Within DFT-PBE, Co1 Nb1 Ru5 Ta1 (space group #71) is found to have a maximum first-shell bond length around tantalum of 2.732 angstrom.
Within DFT (r2SCAN), Ta1 W1 (space group #67) ((100) in-plane biaxial strain of -1%) is found to have a maximum first-shell bond length around tantalum of 3.274 angstrom and a lattice strain perpendicular to the (100) planes of 0.962 %.
ditantalum pentoxide (space group #65) ((100) in-plane biaxial strain of -1%) was studied in DFT-PBEsol, where its maximum first-shell bond length around tantalum equals 2.178 angstrom and its lattice strain perpendicular to the (100) planes equals 0.696 %.
Ta2Mo3Co3 (space group Amm2) (at 3 GPa) was studied in DFT-PBE, where its maximum first-shell bond length around tantalum equals 3.124 angstrom and its volumetric change equals -1.298 %.
Ru2 Ta1 W1 (space group #47) (under 20 GPa pressure) was studied in DFT-PBEsol, where its maximum first-shell bond length around tantalum equals 2.815 angstrom and its volumetric change equals -5.813 %.
Se5 Ta2 (space group #65) was studied in DFT-PBE, where its maximum first-shell bond length around tantalum equals 2.665 angstrom.
Ta2TiVC4 (space group P2/m) (+1% biaxial strain in the (010) plane) was studied in DFT-PBEsol, where its maximum first-shell bond length around tantalum equals 2.219 angstrom and its lattice strain perpendicular to the (010) planes equals -0.521 %.
Within DFT-PBEsol, scandium orthotantalate (space group #65) ((100) in-plane biaxial strain of -3%) is found to have a maximum first-shell bond length around tantalum of 1.975 angstrom and a lattice strain perpendicular to the (100) planes of 1.115 %.
Nb1 S8 Ta1 W2 (space group #1) was studied in r2SCAN+D3(BJ), where its maximum first-shell bond length around tantalum equals 2.464 angstrom.
Within DFT-PBEsol, La1 O8 Sc1 Ta2 (space group #8) (+0.75% [001] uniaxial strain) is found to have a maximum first-shell bond length around tantalum of 2.153 angstrom and a mean transverse normal strain of -0.150 %.
Within DFT-PBEsol, aluminum orthotantalate (space group #36) ((001) in-plane biaxial strain of +0.75%) is found to have a maximum first-shell bond length around tantalum of 2.025 angstrom and a lattice strain perpendicular to the (001) planes of -0.854 %.
As1 Nb2 P3 Ta2 (space group #25) (+2.4% [100] uniaxial strain) was studied in DFT (r2SCAN), where its maximum first-shell bond length around tantalum equals 2.607 angstrom and its mean transverse normal strain equals -0.724 %.